Calculated properties

formula & symmetry & case & functional & remark & result \\
\hline
InAl3Te4 & P63mc & - & MACE-MPA-0+D3(BJ) (machine-learned potential) & - & lowest ω_opt(Γ) (< 0 if imaginary) 11.63 cm-1 \\
Nb2MoO8 & Cmm2 & +1% isotropic strain within the (001) plane & PBEsol & - & average volume per atom 14 Å³ per atom \\
Ga3AlNSb3 & Pmm2 & - & HSEsol & - & theoretical energy gap 0.0 eV \\
n = 2 Ruddlesden–Popper Ba3Hf2S7 & - & [110], [001] shear strain component = +1.2% & PBEsol & - & reciprocal of the direction-averaged inverse hole effective mass 0.757 mₑ; strain energy per atom 0.281 meV per atom; shear stress 0.294 GPa \\
ThCu2Sb2 & P-3m1 & - & r²SCAN & - & bulk modulus 81 GPa \\
ScRhInAl4 & P4/mmm & - & PET-OMat-S (machine-learned potential) & - & lowest ω_opt(Γ) (< 0 if imaginary) 112.2 cm-1 \\
VMnNi2 & I4/mmm & - & r²SCAN & doubtful & bulk modulus 170 GPa \\
BaZrN2 & R-3m & - & SevenNet-0 (machine-learned potential) & - & lowest ω_opt(Γ) (< 0 if imaginary) 62.08 cm-1 \\